Task: estimate the HSE result for a K_Ga center in cubic ordered Ga0.75Al0.25P [P-43m] (ordered phase of the alloy).
Answer: distance from the K atom to its nearest neighbour, P (charge -2) 2.82 Å and displacement of the K atom from the lattice site (charge -2) 0.66 Å

Q: What does r²SCAN give for a K_Al center in cubic ordered Ga0.25Al0.75P [P-43m] (ordered phase of the alloy)?
A: The distance from the K atom to its nearest neighbour, P (charge 0) is 2.79 Å, the displacement of the K atom from the lattice site (charge 0) is 0.65 Å, the distance from the K atom to its nearest neighbour, P (charge -1) is 2.72 Å, the displacement of the K atom from the lattice site (charge -1) is 0.51 Å, the distance from the K atom to its nearest neighbour, P (charge -2) is 2.80 Å and the displacement of the K atom from the lattice site (charge -2) is 0.48 Å.